| Crystal | Space group | System | Method | Remark | Average electron effective mass [mₑ] |
|---|---|---|---|---|---|
| cubic PbZrO3 | Pm-3m | - | rSCAN | - | 0.29 |
| Hf1 O6 Sr2 Ti1 | I4/m | - | PBEsol | doubtful | 0.79 |
| Ag1 Se2 Y1 | P212121 | - | PBEsol | - | 1.08 |
| Al1 Ga1 O3 | P21 | - | PBE | - | 0.41 |
| Nb1 O5 Ta1 | Pm | (010) biaxial strain, ε = +2.4% | PBE | - | 0.80 |
| Li2SnF6 (lithium hexafluorostannate) | P-31m | +1% strain applied along the [11-20] axis | PW91 | - | 0.82 |
| Ge2 O8 Si1 Sn1 | C2/m | +1% strain applied along the [001] axis | PBE+D3(BJ) | - | 0.25 |
| Ge1 Hf1 N8 Si4 | Pm | (001) biaxial strain, ε = +1.2% | PBEsol | - | 0.78 |